{"compound": "florenskyite (TiFeP)", "method": "DFT-r2SCAN", "average partial charge on titanium by Bader partitioning [e]": 1.39, "average partial charge on iron by Bader partitioning [e]": 0.10, "average partial charge on phosphorus by Bader partitioning [e]": -1.49}